[r2SCAN+rVV10] clean Ni(111) surface, S atom (in C2H5S; bonded to C, and to 3 Ni of the surface) of reacted EtSH (split into C2H5S (on Ni) and H (on Ni)), surface coverage 1.20 nm⁻² (remark: other products may be lower): bond length S-C = 1.85 Å, shortest bond length S-Ni (to the surface) = 2.12 Å, longest bond length S-Ni (to the surface) = 2.16 Å, height above the adsorbate-free surface's top heavy atom = 1.6 Å